Relaxed structures from a DFT study of Zr in place of Hf at the 180° domain wall on (010) in polar orthorhombic (Pca21) HfO2

They can include metastable forms and reference structures, such as a clean host or a free molecule. Learned potentials proposed many of the starting structures, and made any amorphous part.

The defect with the wall at one place (Hf71O144Zr), relaxed in r2SCAN+rVV10:
216
Lattice="5.1112 5.1266 0 -5.1112 5.1266 0 -0.0006 -0.0001 44.4468" pbc="T T T"
O -1.283 1.505 -0.004
O 1.272 3.728 -0.004
O -1.283 3.962 -0.004
O 3.828 3.962 -0.004
O -3.839 6.185 -0.004
O 1.272 6.186 -0.004
O -1.283 6.632 -0.004
O 1.273 8.855 -0.004
Hf 0.066 2.482 1.182
Hf -2.489 5.208 1.183
Hf 2.622 5.208 1.183
Hf 0.066 7.609 1.182
O 1.83 1.857 2.171
O -0.725 5.834 2.171
O 4.386 5.834 2.171
O 1.831 6.984 2.171
O -0.841 3.307 2.772
O -3.397 4.384 2.772
O 1.714 4.384 2.772
O -0.841 8.433 2.772
Hf -2.588 2.717 3.812
Hf 2.524 2.717 3.812
Hf -0.032 4.974 3.812
Hf -0.032 10.1 3.812
O -1.294 1.362 4.748
O -3.85 6.329 4.748
O 1.262 6.329 4.748
O -1.294 6.489 4.748
O 1.264 3.777 5.16
O -1.291 3.914 5.16
O 3.82 3.914 5.16
O 1.264 8.904 5.16
Hf -0.016 2.4 6.096
Hf -2.572 5.291 6.096
Hf 2.539 5.291 6.096
Hf -0.016 7.527 6.096
O 1.841 1.896 7.055
O -0.715 5.795 7.054
O 4.396 5.795 7.055
O 1.841 7.023 7.054
O -0.714 3.231 7.782
O -3.27 4.459 7.782
O 1.841 4.46 7.782
O -0.715 8.358 7.782
Hf -2.571 2.727 8.74
Hf 2.54 2.727 8.74
Hf -0.016 4.963 8.74
Hf -0.016 10.09 8.74
O -1.291 1.35 9.677
O -3.847 6.34 9.677
O 1.265 6.34 9.677
O -1.291 6.477 9.677
O 1.262 3.765 10.089
O -1.293 3.925 10.089
O 3.818 3.925 10.089
O 1.262 8.892 10.089
Hf -0.031 2.41 11.024
Hf -2.587 5.28 11.024
Hf 2.524 5.281 11.024
Hf -0.031 7.537 11.024
O 1.714 1.82 12.066
O -0.842 5.871 12.066
O 4.269 5.871 12.066
O 1.714 6.946 12.066
O -0.723 3.272 12.665
O -3.279 4.419 12.665
O 1.832 4.419 12.666
O -0.723 8.398 12.665
Hf -2.487 2.644 13.653
Hf 2.624 2.644 13.653
Hf 0.069 5.046 13.653
Hf 0.069 10.173 13.653
O -1.281 1.399 14.841
O 1.275 3.622 14.84
O -1.28 4.069 14.84
O 3.831 4.069 14.84
O -3.836 6.291 14.841
O 1.275 6.291 14.841
O -1.281 6.526 14.841
O 1.275 8.748 14.84
Hf -0.074 2.645 16.027
Hf -2.63 5.045 16.027
Hf 2.481 5.045 16.027
Hf -0.074 7.771 16.027
O -1.84 3.269 17.014
O -4.396 4.421 17.014
O 0.716 4.421 17.014
O -1.84 8.396 17.014
O 0.833 1.822 17.617
O -1.723 5.868 17.617
O 3.388 5.868 17.617
O 0.833 6.949 17.617
Hf 0.026 0.155 18.657
Hf 0.026 5.281 18.657
Hf -2.53 7.536 18.657
Hf 2.581 7.536 18.657
O 1.288 3.767 19.59
O -1.267 3.923 19.59
O 3.844 3.924 19.59
O 1.288 8.893 19.59
O -1.27 1.348 20.006
O -3.826 6.343 20.006
O 1.286 6.343 20.006
O -1.27 6.474 20.006
Hf 0.009 2.729 20.939
Hf -2.546 4.961 20.939
Hf 2.565 4.961 20.939
Hf 0.01 7.856 20.939
O -1.858 3.224 21.89
O -4.415 4.466 21.89
O 0.698 4.466 21.89
O -1.858 8.35 21.89
O 0.706 1.901 22.631
O -1.849 5.789 22.631
O 3.262 5.788 22.632
O 0.707 7.028 22.63
Hf 0.02 0.17 23.587
Hf 0.02 5.297 23.585
Hf -2.537 7.52 23.585
Hf 2.576 7.519 23.586
O 1.296 3.79 24.497
O -1.258 3.9 24.496
O 3.852 3.899 24.498
O 1.297 8.916 24.494
O -1.26 1.336 24.945
O -3.815 6.355 24.944
O 1.295 6.354 24.943
O -1.26 6.463 24.944
Hf 0.017 2.736 25.854
Hf -2.533 4.956 25.853
Hf 2.571 4.955 25.855
Hf 0.019 7.859 25.853
O -1.859 3.221 26.806
O -4.408 4.472 26.795
O 0.692 4.475 26.802
O -1.853 8.352 26.81
O 0.701 1.915 27.554
O -1.865 5.785 27.557
O 3.233 5.787 27.557
O 0.688 7.04 27.559
Zr 0.02 0.166 28.503
Hf 0.016 5.299 28.506
Hf -2.538 7.521 28.509
Hf 2.571 7.519 28.508
O 1.291 3.792 29.416
O -1.263 3.901 29.418
O 3.842 3.896 29.427
O 1.297 8.91 29.428
O -1.269 1.341 29.87
O -3.814 6.361 29.872
O 1.29 6.352 29.865
O -1.262 6.462 29.866
Hf 0.015 2.736 30.777
Hf -2.539 4.955 30.779
Hf 2.568 4.957 30.779
Hf 0.014 7.859 30.781
O -1.859 3.223 31.73
O -4.418 4.471 31.727
O 0.694 4.471 31.727
O -1.862 8.348 31.731
O 0.693 1.908 32.479
O -1.861 5.785 32.478
O 3.249 5.784 32.478
O 0.696 7.033 32.479
Hf 0.014 0.171 33.427
Hf 0.015 5.298 33.428
Hf -2.542 7.519 33.428
Hf 2.571 7.519 33.428
O 1.292 3.791 34.34
O -1.263 3.901 34.34
O 3.848 3.901 34.34
O 1.292 8.917 34.339
O -1.264 1.338 34.785
O -3.82 6.352 34.786
O 1.292 6.353 34.786
O -1.263 6.464 34.785
Hf 0.016 2.733 35.697
Hf -2.54 4.957 35.697
Hf 2.571 4.957 35.697
Hf 0.016 7.86 35.696
O -1.852 3.226 36.653
O -4.407 4.464 36.653
O 0.704 4.464 36.653
O -1.852 8.352 36.653
O 0.695 1.902 37.392
O -1.861 5.788 37.392
O 3.251 5.788 37.392
O 0.695 7.029 37.392
Hf 0.006 0.166 38.344
Hf 0.006 5.292 38.344
Hf -2.549 7.525 38.343
Hf 2.562 7.525 38.344
O 1.283 3.779 39.278
O -1.273 3.911 39.278
O 3.838 3.911 39.278
O 1.283 8.906 39.278
O -1.271 1.361 39.693
O -3.826 6.329 39.693
O 1.285 6.33 39.693
O -1.271 6.487 39.693
Hf 0.023 2.718 40.626
Hf -2.533 4.972 40.626
Hf 2.578 4.972 40.626
Hf 0.023 7.844 40.626
O -1.724 3.306 41.667
O -4.28 4.384 41.667
O 0.831 4.384 41.667
O -1.724 8.433 41.667
O 0.712 1.857 42.269
O -1.843 5.833 42.269
O 3.268 5.833 42.269
O 0.713 6.983 42.269
Hf -0.077 0.081 43.256
Hf -0.077 5.208 43.256
Hf -2.633 7.609 43.256
Hf 2.478 7.609 43.256

The defect with the wall at one place (Hf71O144Zr), relaxed in r2SCAN+rVV10:
216
Lattice="5.1112 5.1266 0 -5.1112 5.1266 0 -0.0006 -0.0001 44.4468" pbc="T T T"
O -1.323 1.505 0.003
O 1.233 3.728 0.003
O -1.322 3.962 0.004
O 3.789 3.962 0.003
O -3.878 6.185 0.002
O 1.233 6.185 0.003
O -1.323 6.631 0.003
O 1.233 8.854 0.003
Hf 0.026 2.482 1.19
Hf -2.529 5.208 1.19
Hf 2.582 5.208 1.19
Hf 0.026 7.609 1.19
O 1.792 1.857 2.176
O -0.764 5.833 2.176
O 4.348 5.833 2.176
O 1.792 6.984 2.176
O -0.883 3.306 2.779
O -3.438 4.384 2.779
O 1.673 4.385 2.779
O -0.883 8.432 2.779
Hf -2.631 2.718 3.82
Hf 2.481 2.718 3.819
Hf -0.075 4.972 3.82
Hf -0.075 10.099 3.819
O -1.337 1.36 4.752
O -3.893 6.33 4.752
O 1.218 6.33 4.752
O -1.337 6.487 4.753
O 1.221 3.779 5.168
O -1.335 3.911 5.168
O 3.776 3.911 5.168
O 1.221 8.906 5.168
Hf -0.059 2.398 6.102
Hf -2.614 5.292 6.102
Hf 2.497 5.292 6.102
Hf -0.058 7.524 6.102
O 1.809 1.903 7.053
O -0.747 5.788 7.053
O 4.365 5.787 7.053
O 1.809 7.029 7.052
O -0.757 3.226 7.793
O -3.312 4.465 7.794
O 1.799 4.464 7.793
O -0.755 8.352 7.793
Hf -2.625 2.734 8.748
Hf 2.488 2.733 8.748
Hf -0.069 4.956 8.748
Hf -0.069 10.083 8.75
O 1.21 1.227 9.66
O 1.21 6.353 9.658
O -1.345 6.463 9.659
O 3.765 6.463 9.657
O 1.211 3.79 10.106
O -1.344 3.898 10.106
O 3.766 3.898 10.106
O 1.211 8.918 10.108
Hf -0.067 2.393 11.016
Hf -2.62 5.298 11.017
Hf 2.485 5.297 11.016
Hf -0.066 7.517 11.017
O 1.805 1.901 11.972
O -0.74 5.778 11.963
O 4.36 5.781 11.957
O 1.81 7.031 11.969
O -0.736 3.213 12.723
O -3.28 4.466 12.719
O 1.817 4.468 12.72
O -0.748 8.338 12.716
Hf -2.618 2.734 13.671
Hf 2.49 2.732 13.671
Hf -0.063 4.954 13.668
Zr -0.067 10.087 13.666
O 1.221 1.231 14.589
O 1.215 6.352 14.581
O -1.339 6.461 14.578
O 3.766 6.47 14.591
O 1.215 3.792 15.029
O -1.338 3.9 15.028
O 3.766 3.892 15.034
O 1.221 8.912 15.032
Hf -0.061 2.394 15.944
Hf -2.616 5.297 15.942
Hf 2.491 5.298 15.942
Hf -0.063 7.517 15.94
O 1.816 1.906 16.892
O -0.741 5.782 16.889
O 4.371 5.782 16.889
O 1.812 7.03 16.892
O -0.742 3.22 17.642
O -3.296 4.469 17.642
O 1.813 4.469 17.642
O -0.74 8.345 17.642
Hf -2.62 2.734 18.591
Hf 2.493 2.734 18.591
Hf -0.063 4.956 18.59
Hf -0.063 10.081 18.59
O 1.215 1.226 19.502
O 1.215 6.353 19.502
O -1.34 6.463 19.502
O 3.77 6.463 19.501
O 1.215 3.789 19.948
O -1.341 3.9 19.948
O 3.771 3.901 19.948
O 1.215 8.915 19.948
Hf -0.064 2.393 20.859
Hf -2.62 5.296 20.859
Hf 2.491 5.296 20.859
Hf -0.065 7.519 20.859
O 1.804 1.901 21.814
O -0.752 5.788 21.814
O 4.36 5.788 21.814
O 1.804 7.027 21.814
O -0.744 3.224 22.555
O -3.299 4.465 22.555
O 1.812 4.466 22.555
O -0.744 8.35 22.555
Hf -2.611 2.728 23.506
Hf 2.5 2.728 23.506
Hf -0.055 4.961 23.506
Hf -0.056 10.088 23.506
O -1.332 1.347 24.44
O -3.888 6.342 24.44
O 1.223 6.342 24.44
O -1.332 6.474 24.44
O 1.221 3.766 24.855
O -1.334 3.924 24.855
O 3.777 3.924 24.855
O 1.221 8.892 24.855
Hf -0.073 2.409 25.788
Hf -2.628 5.281 25.788
Hf 2.483 5.281 25.788
Hf -0.073 7.535 25.788
O 1.674 1.82 26.829
O -0.881 5.869 26.829
O 4.23 5.869 26.829
O 1.674 6.947 26.829
O -0.763 3.269 27.431
O -3.319 4.42 27.431
O 1.792 4.42 27.431
O -0.763 8.396 27.431
Hf -2.529 2.644 28.418
Hf 2.582 2.645 28.418
Hf 0.027 5.045 28.418
Hf 0.027 10.172 28.418
O -1.323 1.399 29.605
O 1.233 3.622 29.605
O -1.323 4.068 29.605
O 3.788 4.068 29.605
O -3.878 6.291 29.605
O 1.233 6.291 29.605
O -1.323 6.525 29.605
O 1.233 8.748 29.605
Hf -0.117 2.644 30.792
Hf -2.672 5.046 30.791
Hf 2.439 5.046 30.792
Hf -0.117 7.771 30.792
O -1.88 3.271 31.78
O 3.23 3.271 31.78
O 0.675 4.419 31.78
O 0.675 9.546 31.78
O 0.792 1.82 32.38
O -1.764 5.87 32.38
O 3.348 5.87 32.38
O 0.792 6.947 32.38
Hf -0.017 0.154 33.421
Hf -0.018 5.28 33.421
Hf -2.573 7.536 33.421
Hf 2.538 7.536 33.421
O 1.245 3.765 34.357
O -1.311 3.925 34.357
O 3.8 3.925 34.357
O 1.245 8.892 34.357
O -1.313 1.35 34.769
O -3.869 6.34 34.769
O 1.242 6.34 34.769
O -1.313 6.477 34.769
Hf -0.033 2.727 35.705
Hf -2.589 4.963 35.705
Hf 2.523 4.963 35.705
Hf -0.033 7.854 35.705
O -1.89 3.231 36.664
O 3.222 3.231 36.664
O -4.445 4.459 36.664
O 0.666 4.459 36.664
O 0.666 1.895 37.391
O -1.89 5.794 37.391
O 3.221 5.794 37.391
O 0.666 7.022 37.391
Hf -0.033 0.164 38.349
Hf -0.033 5.29 38.349
Hf -2.589 7.526 38.349
Hf 2.522 7.526 38.349
O 1.242 3.777 39.286
O -1.314 3.913 39.286
O 3.797 3.913 39.286
O 1.242 8.903 39.286
O -1.312 1.362 39.698
O -3.867 6.328 39.698
O 1.244 6.328 39.698
O -1.312 6.488 39.698
Hf -0.018 2.717 40.633
Hf -2.574 4.973 40.634
Hf 2.538 4.973 40.634
Hf -0.018 7.843 40.633
O -1.764 3.307 41.675
O -4.319 4.383 41.675
O 0.792 4.383 41.675
O -1.764 8.433 41.675
O 0.674 1.856 42.275
O -1.881 5.834 42.275
O 3.23 5.834 42.275
O 0.674 6.982 42.275
Hf 2.438 2.482 43.263
Hf -0.117 5.208 43.263
Hf 4.994 5.208 43.263
Hf 2.438 7.609 43.263

The defect with the wall at one place (Hf71O144Zr), relaxed in r2SCAN+rVV10:
216
Lattice="5.1112 5.1266 0 -5.1112 5.1266 0 -0.0006 -0.0001 44.4468" pbc="T T T"
Hf 0.067 2.483 1.181
Hf -2.488 5.208 1.181
Hf 2.623 5.208 1.181
Hf 0.068 7.61 1.181
O 1.831 1.857 2.169
O -0.724 5.835 2.169
O 4.387 5.834 2.169
O 1.832 6.983 2.169
O -0.841 3.307 2.77
O -3.397 4.384 2.769
O 1.715 4.384 2.77
O -0.841 8.434 2.769
Hf -2.587 2.717 3.811
Hf 2.524 2.717 3.811
Hf -0.031 4.974 3.811
Hf -0.032 10.1 3.811
O -1.293 1.362 4.746
O -3.849 6.329 4.746
O 1.262 6.329 4.746
O -1.293 6.489 4.747
O 1.265 3.777 5.159
O -1.291 3.914 5.158
O 3.82 3.914 5.158
O 1.265 8.904 5.158
Hf -0.016 2.4 6.095
Hf -2.571 5.291 6.094
Hf 2.54 5.291 6.095
Hf -0.016 7.527 6.095
O 1.841 1.896 7.053
O -0.714 5.795 7.053
O 4.396 5.795 7.053
O 1.841 7.023 7.053
O -0.714 3.232 7.78
O -3.27 4.459 7.78
O 1.841 4.459 7.78
O -0.715 8.358 7.78
Hf -2.571 2.727 8.739
Hf 2.54 2.727 8.739
Hf -0.015 4.963 8.739
Hf -0.015 10.09 8.739
O -1.291 1.35 9.675
O -3.846 6.34 9.675
O 1.265 6.34 9.675
O -1.291 6.477 9.675
O 1.263 3.765 10.087
O -1.293 3.925 10.087
O 3.818 3.925 10.087
O 1.263 8.892 10.087
Hf -0.031 2.41 11.023
Hf -2.586 5.28 11.023
Hf 2.525 5.281 11.023
Hf -0.031 7.537 11.023
O 1.714 1.82 12.065
O -0.841 5.871 12.065
O 4.27 5.871 12.065
O 1.715 6.946 12.065
O -0.722 3.271 12.664
O -3.278 4.419 12.664
O 1.833 4.419 12.664
O -0.722 8.398 12.664
Hf -2.486 2.644 13.652
Hf 2.625 2.644 13.652
Hf 0.07 5.046 13.652
Hf 0.07 10.173 13.652
O -1.279 1.399 14.84
O 1.276 3.622 14.839
O -1.279 4.069 14.839
O 3.832 4.069 14.839
O -3.835 6.291 14.84
O 1.277 6.291 14.839
O -1.279 6.526 14.84
O 1.276 8.749 14.839
Hf -0.073 2.645 16.026
Hf -2.63 5.045 16.026
Hf 2.482 5.046 16.025
Hf -0.074 7.772 16.026
O -1.84 3.269 17.012
O -4.396 4.423 17.012
O 0.716 4.422 17.012
O -1.84 8.395 17.012
O 0.832 1.823 17.617
O -1.723 5.868 17.617
O 3.388 5.867 17.617
O 0.833 6.949 17.616
Hf 0.027 0.155 18.657
Hf 0.026 5.282 18.655
Hf -2.53 7.536 18.656
Hf 2.582 7.535 18.656
O 1.289 3.768 19.589
O -1.266 3.923 19.588
O 3.844 3.922 19.589
O 1.29 8.894 19.587
O -1.27 1.347 20.007
O -3.825 6.344 20.006
O 1.285 6.344 20.005
O -1.27 6.475 20.005
Hf 0.009 2.732 20.938
Hf -2.542 4.962 20.937
Hf 2.563 4.961 20.938
Hf 0.01 7.854 20.937
O -1.858 3.226 21.892
O -4.409 4.469 21.881
O 0.693 4.471 21.888
O -1.853 8.356 21.896
O 0.708 1.91 22.63
O -1.857 5.79 22.634
O 3.241 5.794 22.632
O 0.695 7.035 22.636
Zr 0.019 0.165 23.585
Hf 0.015 5.298 23.588
Hf -2.538 7.522 23.59
Hf 2.57 7.521 23.59
O 1.289 3.791 24.5
O -1.264 3.903 24.502
O 3.841 3.897 24.511
O 1.296 8.909 24.511
O 1.289 6.352 24.946
O -1.264 6.463 24.947
O -1.27 1.342 24.951
O -3.815 6.36 24.953
Hf 0.014 2.736 25.859
Hf -2.541 4.956 25.862
Hf 2.567 4.957 25.861
Hf 0.012 7.859 25.864
O -1.862 3.222 26.812
O -4.421 4.472 26.808
O 0.692 4.471 26.81
O -1.864 8.347 26.813
O 0.693 1.908 27.562
O -1.861 5.785 27.561
O 3.249 5.784 27.561
O 0.694 7.034 27.562
Hf 0.015 0.172 28.51
Hf 0.015 5.298 28.511
Hf -2.541 7.519 28.511
Hf 2.572 7.519 28.511
O 1.292 3.792 29.42
O -1.263 3.9 29.421
O 3.848 3.9 29.42
O 1.293 8.918 29.419
O -1.263 1.336 29.869
O -3.819 6.354 29.869
O 1.293 6.355 29.869
O -1.263 6.463 29.869
Hf 0.015 2.735 30.778
Hf -2.54 4.956 30.778
Hf 2.571 4.956 30.778
Hf 0.015 7.862 30.778
O -1.862 3.221 31.727
O -4.418 4.471 31.727
O 0.694 4.471 31.727
O -1.862 8.347 31.727
O 0.693 1.908 32.479
O -1.863 5.783 32.479
O 3.249 5.784 32.479
O 0.693 7.034 32.478
Hf 0.015 0.172 33.427
Hf 0.015 5.299 33.427
Hf -2.541 7.519 33.427
Hf 2.57 7.519 33.427
O 1.292 3.791 34.338
O -1.263 3.9 34.338
O 3.848 3.901 34.338
O 1.292 8.918 34.338
O -1.263 1.338 34.785
O -3.819 6.353 34.785
O 1.292 6.353 34.785
O -1.263 6.465 34.785
Hf 0.016 2.734 35.696
Hf -2.539 4.957 35.696
Hf 2.572 4.957 35.696
Hf 0.016 7.861 35.696
O -1.852 3.226 36.651
O -4.408 4.465 36.651
O 0.703 4.465 36.651
O -1.852 8.353 36.651
O 0.694 1.903 37.392
O -1.861 5.788 37.392
O 3.25 5.788 37.392
O 0.695 7.03 37.391
Hf 0.007 0.166 38.342
Hf 0.007 5.293 38.342
Hf -2.549 7.525 38.342
Hf 2.562 7.525 38.342
O 1.283 3.78 39.276
O -1.272 3.911 39.276
O 3.839 3.912 39.276
O 1.283 8.906 39.276
O -1.27 1.361 39.692
O -3.826 6.33 39.692
O 1.285 6.33 39.692
O -1.27 6.487 39.692
Hf 0.023 2.718 40.624
Hf -2.532 4.973 40.624
Hf 2.579 4.973 40.625
Hf 0.023 7.845 40.625
O -1.725 3.306 41.665
O -4.28 4.385 41.665
O 0.831 4.385 41.665
O -1.725 8.433 41.665
O 0.713 1.858 42.268
O -1.842 5.833 42.268
O 3.269 5.833 42.268
O 0.713 6.984 42.268
Hf -0.077 0.082 43.255
Hf -0.077 5.209 43.255
Hf -2.632 7.609 43.255
Hf 2.479 7.609 43.254
O -1.283 1.506 44.442
O 1.273 3.728 44.441
O -1.282 3.963 44.441
O 3.829 3.963 44.441
O -3.838 6.186 44.441
O 1.273 6.186 44.442
O -1.283 6.632 44.442
O 1.273 8.855 44.441

The defect with the wall at one place (Hf71O144Zr), relaxed in r2SCAN+rVV10:
216
Lattice="5.1112 5.1266 0 -5.1112 5.1266 0 -0.0006 -0.0001 44.4468" pbc="T T T"
Hf 0.067 2.482 1.181
Hf -2.489 5.208 1.18
Hf 2.622 5.208 1.181
Hf 0.067 7.609 1.18
O 1.832 1.857 2.168
O -0.723 5.833 2.168
O 4.388 5.833 2.168
O 1.832 6.984 2.168
O -0.841 3.306 2.771
O -3.396 4.385 2.771
O 1.715 4.385 2.771
O -0.841 8.432 2.771
Hf -2.588 2.717 3.811
Hf 2.523 2.717 3.81
Hf -0.033 4.972 3.81
Hf -0.033 10.099 3.81
O -1.295 1.36 4.744
O -3.85 6.329 4.744
O 1.261 6.329 4.744
O -1.295 6.487 4.744
O 1.264 3.779 5.159
O -1.292 3.911 5.159
O 3.819 3.911 5.159
O 1.263 8.905 5.159
Hf -0.016 2.398 6.093
Hf -2.571 5.292 6.093
Hf 2.54 5.292 6.093
Hf -0.016 7.524 6.093
O 1.85 1.901 7.045
O -0.705 5.788 7.045
O 4.406 5.788 7.045
O 1.851 7.028 7.045
O -0.712 3.225 7.784
O -3.268 4.464 7.784
O 1.843 4.464 7.784
O -0.712 8.352 7.784
Hf -2.58 2.732 8.739
Hf 2.531 2.732 8.74
Hf -0.024 4.957 8.74
Hf -0.024 10.083 8.739
O -1.3 1.338 9.653
O -3.856 6.351 9.653
O 1.255 6.351 9.653
O -1.3 6.465 9.653
O 1.256 3.788 10.097
O -1.3 3.901 10.097
O 3.811 3.901 10.097
O 1.256 8.914 10.097
Hf -0.024 2.393 11.01
Hf -2.579 5.296 11.009
Hf 2.532 5.296 11.009
Hf -0.024 7.52 11.009
O 1.844 1.9 11.966
O -0.712 5.789 11.966
O 4.399 5.789 11.966
O 1.844 7.026 11.966
O -0.703 3.224 12.705
O -3.259 4.465 12.705
O 1.852 4.465 12.705
O -0.703 8.35 12.705
Hf -2.57 2.728 13.656
Hf 2.542 2.728 13.656
Hf -0.014 4.961 13.656
Hf -0.014 10.087 13.656
O -1.291 1.347 14.591
O -3.846 6.341 14.59
O 1.265 6.341 14.591
O -1.29 6.474 14.591
O 1.263 3.765 15.006
O -1.292 3.923 15.005
O 3.819 3.923 15.006
O 1.263 8.892 15.005
Hf -0.031 2.408 15.938
Hf -2.586 5.28 15.938
Hf 2.526 5.28 15.938
Hf -0.031 7.535 15.939
O 1.717 1.821 16.979
O -0.84 5.869 16.981
O 4.272 5.869 16.981
O 1.716 6.945 16.981
O -0.72 3.269 17.581
O -3.276 4.419 17.581
O 1.836 4.419 17.582
O -0.721 8.395 17.582
Hf -2.485 2.644 18.568
Hf 2.624 2.644 18.568
Hf 0.073 5.045 18.567
Hf 0.071 10.171 18.57
O -1.281 1.399 19.757
O 1.277 3.622 19.757
O -1.278 4.069 19.753
O 3.832 4.067 19.756
O -3.835 6.291 19.753
O 1.274 6.292 19.756
O -1.281 6.526 19.759
O 1.278 8.748 19.755
Hf -0.077 2.649 20.944
Hf 2.481 5.046 20.941
Hf -2.622 5.051 20.939
Hf -0.073 7.771 20.941
O -1.838 3.277 21.933
O -4.388 4.428 21.922
O 0.715 4.429 21.928
O -1.828 8.408 21.94
O 0.841 1.832 22.527
O -1.725 5.875 22.533
O 3.375 5.881 22.53
O 0.825 6.958 22.539
Zr 0.024 0.148 23.57
Hf 0.022 5.284 23.575
Hf -2.532 7.54 23.577
Hf 2.578 7.539 23.577
O 1.281 3.769 24.509
O -1.272 3.928 24.511
O 3.832 3.922 24.522
O 1.288 8.886 24.52
O -1.281 1.355 24.93
O -3.827 6.349 24.929
O 1.279 6.341 24.925
O -1.274 6.475 24.925
Hf 0.004 2.731 25.86
Hf -2.551 4.963 25.863
Hf 2.558 4.964 25.863
Hf 0.003 7.854 25.865
O -1.86 3.229 26.816
O -4.419 4.468 26.813
O 0.694 4.467 26.814
O -1.862 8.353 26.817
O 0.702 1.903 27.553
O -1.852 5.792 27.553
O 3.258 5.791 27.554
O 0.704 7.028 27.554
Hf 0.014 0.172 28.508
Hf 0.015 5.298 28.509
Hf -2.541 7.521 28.51
Hf 2.571 7.522 28.509
O 1.291 3.791 29.421
O -1.264 3.903 29.422
O 3.847 3.903 29.422
O 1.291 8.917 29.42
O -1.264 1.339 29.867
O -3.821 6.354 29.867
O 1.291 6.355 29.867
O -1.264 6.465 29.867
Hf 0.014 2.736 30.778
Hf -2.542 4.957 30.778
Hf 2.57 4.957 30.778
Hf 0.014 7.862 30.778
O -1.863 3.222 31.727
O -4.418 4.471 31.727
O 0.693 4.471 31.728
O -1.862 8.348 31.727
O 0.693 1.908 32.478
O -1.863 5.785 32.478
O 3.249 5.785 32.478
O 0.693 7.034 32.478
Hf 0.014 0.172 33.427
Hf 0.014 5.299 33.427
Hf -2.541 7.52 33.427
Hf 2.57 7.52 33.427
O 1.292 3.791 34.338
O -1.264 3.901 34.338
O 3.847 3.901 34.339
O 1.292 8.918 34.338
O -1.264 1.339 34.785
O -3.819 6.354 34.785
O 1.292 6.354 34.785
O -1.264 6.465 34.785
Hf 0.016 2.734 35.695
Hf -2.54 4.958 35.695
Hf 2.571 4.958 35.695
Hf 0.016 7.861 35.695
O -1.853 3.227 36.651
O -4.408 4.465 36.651
O 0.703 4.465 36.651
O -1.852 8.353 36.651
O 0.694 1.904 37.392
O -1.861 5.788 37.392
O 3.25 5.788 37.392
O 0.694 7.03 37.392
Hf 0.006 0.166 38.342
Hf 0.006 5.293 38.342
Hf -2.549 7.525 38.342
Hf 2.562 7.525 38.342
O 1.283 3.78 39.276
O -1.273 3.912 39.276
O 3.838 3.912 39.276
O 1.283 8.906 39.276
O -1.271 1.361 39.692
O -3.826 6.33 39.692
O 1.285 6.33 39.692
O -1.271 6.488 39.692
Hf 0.023 2.718 40.624
Hf -2.533 4.973 40.624
Hf 2.579 4.973 40.624
Hf 0.023 7.845 40.624
O -1.724 3.306 41.665
O -4.279 4.384 41.666
O 0.832 4.384 41.666
O -1.724 8.433 41.665
O 0.712 1.858 42.268
O -1.843 5.833 42.268
O 3.268 5.833 42.268
O 0.712 6.984 42.268
Hf -0.078 0.082 43.254
Hf -0.077 5.208 43.254
Hf -2.633 7.609 43.254
Hf 2.478 7.609 43.254
O -1.284 1.505 44.441
O 1.273 3.728 44.442
O -1.283 3.962 44.441
O 3.828 3.962 44.441
O -3.839 6.185 44.441
O 1.272 6.185 44.441
O -1.284 6.632 44.441
O 1.273 8.855 44.442
